Simulation summary

Task: estimate the PBEsol+D3 result for In2GaBSb2P2 (Pmm2) (remark: doubtful: it includes the strain energy of another functional's geometry).
Answer: mixing energy relative to In2GaBSb4 and In2GaBP4 in the Pmm2 structure 73.57 meV/atom